Calculated properties

formula	system	functional	remark	result
BH3* → BH2* + H* step on the (111) facet of Ir precovered with 1.9 hfac per nm²	1.61 nm² cell, hfac: hexafluoroacetylacetonate	r2SCAN+rVV10//rev-vdW-DF2	the same calculation in rev-vdW-DF2 missed its lab check on clean surfaces' barriers; no saddle was found on the path	barrier along the proposed path, relative to the adsorbed reactant 0.21 eV; peak energy of the proposed pathway relative to the adsorbed products at infinite separation 0.16 eV
SiH2F2(ads) → SiH2F(ads) + F(ads) on HfSi(210) (Si termination, b < c < a setting)	-	RPBE//rev-vdW-DF2	no saddle, as the path falls straight to the products	barrier along the proposed path, relative to the adsorbed reactant 0.36 eV; E_max(proposed path) − E(gas-phase reactant) -0.33 eV
reaction AlCl3* → AlCl2* + Cl* on Al-terminated γ-TiAl(110) precovered with 8.8 CH3 per nm²	periodic surface cell of 1.37 square nanometres	RPBE//rev-vdW-DF2	the surface itself rearranges; the layer rearranges into a lower form than its reference; the layer has a lower arrangement that the search missed; counts from the reactant's rearranged layer; the search may have missed a lower arrangement of the layer; may include a further rebuilding of the surface; the layer is metastable; no saddle, and the path may rise further; the reactant is unbound in this method, so this means little	barrier along the proposed path, relative to the adsorbed reactant 0.11 eV
O transfer to the surface (MoOCl4* → MoCl4* + O*) on the Si-terminated (112) slab of tetragonal MoSi2 with a preadsorbed Cl layer of 6.5 atoms nm⁻²	periodic surface cell of 1.24 square nanometres	r2SCAN+rVV10//rev-vdW-DF2	the same calculation in rev-vdW-DF2 missed its lab check on clean surfaces' barriers; the surface itself rearranges; the layer rearranges into a higher form than its reference, and a lower one may exist; an adsorbed state may be short-lived; may include a further rebuilding of the surface; the barrier may be far too high, as the top wasn't joined to the reactant; no saddle, as the path falls straight to the products	barrier along the proposed path, relative to the adsorbed reactant 0.30 eV